DFT results

SrTa3O4 [Amm2] / r²SCAN / E_f -2.48 eV per atom
TiO(SO3) [P21/c] / r²SCAN / E_f -2.18 eV per atom